First-principles data

MgMn3Ge2O8 (C2/m) by PBE+U -> magnetic moment per atom 0.00 μB per atom
BaS (P63/mmc), +0.8% [1-100] uniaxial strain by PBEsol -> wavenumber of the lowest-lying optical phonon at the Brillouin zone centre (negative if imaginary) 48.81 1/cm